Calculated properties

Crystal	Space group	System	Theory	Remark	Result
orthorhombic HgNO₃I	Pnma, No. 62	neutral copper in an interstitial position, 48-atom supercell, referenced to the pure elements	r2SCAN+rVV10	doubtful: the cell isn't fully relaxed	formation energy 1.25 eV
monoclinic calcium pyroselenite (001) surface	C2/c, No. 15	5.4 Å thick film	PBEsol	-	surface energy 0.21 J/m²
tetragonal hafnium cobalt germanide (Hf₂CoGe₂)	P4/mbm, No. 127	(100) facet, 9.3 Å thick film	PBEsol	-	density of states within about 0.2 eV of the Fermi level 0.425 states/eV per atom
cubic titanium gallium oxide (Ti₆Ga₂O)	Fm3̄m, No. 225	-	PBEsol	-	volume 14.4 Å³ per atom
tetragonal intermetallic SrCa₂Al	P4mm, No. 99	-	r2SCAN+rVV10	-	volume 36.4 Å³ per atom
Au3Ag7	C2/m	(001) surface, 14.3 Å film	EAM (force field)	-	surface energy 1.25 J/m²
monoclinic intermetallic Ra₂CdBi₂	C2/c, No. 15	zinc dopant on a cadmium site, site fraction 1/6	r2SCAN	-	computed widest gap near the Fermi level 0.572 eV; computed gap between filled and empty levels 0.572 eV
monoclinic intermetallic Mg₆Pt₅Ag	P2/m, No. 10	-	PBEsol	-	formation energy -0.73 eV per atom